When an O atom (neighbours Ga at 1.91 Å (which has 4 O), In at 2.21 Å (4 O), In at 2.33 Å (6 O), In at 2.42 Å (6 O); 1.95 Å from the defect) at an O vacancy (charge +2; the missing O was bonded to 3 In and 1 Zn; nearest metals In at 2.2 Å, Zn at 2.3 Å, In at 2.4 Å, In at 2.6 Å and Ga at 3.1 Å) in glassy InGaZnO₄ (broadening width 1 eV, energies corrected to reproduce the experimental peak in ZnO) is calculated with LAK with a full core hole on r²SCAN geometries (remark: such values missed their lab check; a learned potential made the glass), the photon energy at which the O K-edge absorption cross section first reaches 0.25 Mb is 531.90 eV, the O K-edge XAS centroid (528–548 eV) is 538.02 eV, the O K-edge XANES peak energy (peak 1 of 3) is 533.0 eV, the photon energy of O K-edge absorption peak 2 of 3 is 540.4 eV and the position of the 3rd of 3 oxygen K-edge X-ray absorption peaks is 546.4 eV.